Calculated properties

orthorhombic LaYO₃, Sr at the Y position (Sr_Y), sublattice concentration 1/8 | DD-PBE0 | net magnetic moment of the simulation cell (spin only) 1 μ_B
Y₂ScZr₃N₆ (C2/m) | r2SCAN+D3(BJ) | near-Fermi-level density of states (DOS, window half-width ≈ 0.4 eV) 0.221 states/eV per atom
CaInGaF₆ (P312), neutral interstitial H atom (Hᵢ), vs. pure elements, 27 atoms/cell | DFT-HSE06 | formation energy 2.0 eV
La₄GeAs₂ (I4̄2d), Al at the As position (Al_As), sublattice concentration 1/8 | DFT-HSE06 | near-Fermi-level density of states (DOS, window half-width ≈ 0.4 eV) 0.680 states/eV per atom
CdAs₂ (I4₁22), Sr at the Cd position (Sr_Cd), sublattice concentration 1/16 | rev-vdW-DF2 (remark: doubtful: it includes the strain energy of another functional's geometry) | energy of substitution -1.6 eV
A15 V₃Ir, Zn at the Ir position (Zn_Ir), sublattice concentration 1/8 | DFT-PBEsol | near-Fermi-level density of states (DOS, window half-width ≈ 0.4 eV) 0.873 states/eV per atom
CoCuSn₂ (P6̄m2) | DFT-HSE06 | theoretical bandgap energy 0.0 eV
In₃Ga₄P₃As₄ (R3m), Ge at the In position (Ge_In) (next to 4 As), sublattice concentration 1/9 | r2SCAN+D3(BJ)-ATM (remark: doubtful: the k-mesh, or the interpolation on it, may be too coarse) | energy of substitution 1.1 eV
CoPt₄Ni (1 1 0) (P4/mmm), 3.8 Å thick film | DFT-r2SCAN | electron work function 5.5 eV
Li₂NbO₃ (0 1 0) (C2/m), 4.4 Å thick film | DFT-HSE06 | VBM depth below vacuum 5.5 eV
A15 Cr₃Rh (Pm3̄n) | DFT-HSE06 | near-Fermi-level density of states (DOS, window half-width ≈ 0.4 eV) 0.943 states/eV per atom
Y₅AgIn₄ (P4/mmm), Cd at the In position (Cd_In) (14-fold site), sublattice concentration 1/16 | DFT-PBEsol | near-Fermi-level density of states (DOS, window half-width ≈ 0.4 eV) 0.729 states/eV per atom
KCO₂H (1 0 0) (Cmcm), 11.7 Å thick film | DFT-PBEsol | VBM depth below vacuum 6.8 eV
Cs₂SnBr₃ClI₂ (Fmm2) | DFT-HSE06 | ΔEf -1.3 eV atom⁻¹
CaInF₆ (Fm3̄m) | DFT-r2SCAN | ΔEf -2.8 eV atom⁻¹
Pt₇Ag₅ (1 0 0) (P2/m), 5.9 Å thick film | HSE12s | theoretical bandgap energy 0.0 eV
B2 ScCo, Hf at the Sc position (Hf_Sc), sublattice concentration 1/16 | DFT-r2SCAN | energy of substitution -0.5 eV
Ti₂AlO₅ (0 0 1) (Cmcm), 19.3 Å thick film | r2SCAN+D3(BJ) | electron work function 3.2 eV
CdTlN₃O₆ (R3), Se at the O position (Se_O) (site 1 of 2), 4.17% Se substitution | DFT-HSE06 | a-axis lattice constant 7.855 Å | cell length c 9.402 Å | mean shortest interatomic distance from the doping site 1.840 Å | ΔV_atom/V_atom 4.337 %
Sc₂Co₃Ga (101̄0) (P6₃/mmc), 12.9 Å thick film | DFT-HSE06 | near-Fermi-level density of states (DOS, window half-width ≈ 0.2 eV) 0.383 states/eV per atom | DOS spin polarization near EF -29.22 % | largest local magnetic moment (spin contribution) 1.986 μ_B
Rh₇In₃ (1 1 0) (C2/m), 7.7 Å thick film | vdW-DF-cx | near-Fermi-level density of states (DOS, window half-width ≈ 0.2 eV) 1.224 states/eV per atom
WMoS₂Te₂ (P3̄m1), neutral vacancy on the Te sublattice (V_Te) (site 2 of 2), vs. pure elements, 48 atoms/cell | r2SCAN+rVV10 | formation energy 1.9 eV
Mg3FeAl9Si5 (P31m) | DFT-PBEsol | near-Fermi-level density of states (DOS, window half-width ≈ 0.4 eV) 0.258 states/eV per atom
W3MoSe2Te6 (P3m1), neutral He interstitial, 36-atom cell, from the pure elements | DFT-HSE06 (remark: doubtful: it includes the strain energy of another functional's geometry) | formation energy 0.6 eV